Computed values

* KHgNO3Cl2 [#194]: SevenNet-l3i5 (machine-learned potential) VRH shear modulus G 3.57 GPa, polycrystalline Young's modulus (Hill) 9.87 GPa, elastic stiffness coefficient c11 22.65 GPa, elastic stiffness coefficient c12 15.96 GPa, elastic stiffness coefficient c13 11.44 GPa, elastic stiffness coefficient c33 13.83 GPa
* Mg2Pb3S3Se2 [#44], external pressure of 6 GPa: MACE-MPA-0 (machine-learned potential) volume 22.6 Å³/atom
* Hf3Co2Ni2Si5 [#25]: r2SCAN meta-GGA volume 15.2 Å³/atom
* La2PtAs2 [P63/mmc], -1.5% biaxial strain in the (0001) plane: r2SCAN meta-GGA strain component in the direction normal to (0001) 1.381 %
* HfAgF6 [#123], P4/mmm atomic arrangement with 33% mixed pairs: PET-OMAD-S (machine-learned potential) volume 19.7 Å³/atom
* LiLu2RuO6 [#12]: DFT (PBEsol) maximum local spin moment 1.922 μ_B
* Zr2Ru3IrSi2Ge [#38]: r2SCAN meta-GGA formation energy -0.76 eV atom⁻¹
* In2AsSb [#31]: r2SCAN meta-GGA energy relative to the Pmc21 ordering 4.717 meV atom⁻¹
* CIN [#59]: rev-vdW-DF2 effective mass of electrons 1.39 m_e
* UGeTe [#139]: MACE-MPA-0 (machine-learned potential) formation energy -0.51 eV atom⁻¹
* SrMoS3 [Pm-3m], at 6 GPa: DFT-LDA calculated VBM–CBM gap 0.00 eV
* Ga3Se2S [#156], external pressure of 3 GPa: HSE06+D3(BJ) volume 21.1 Å³/atom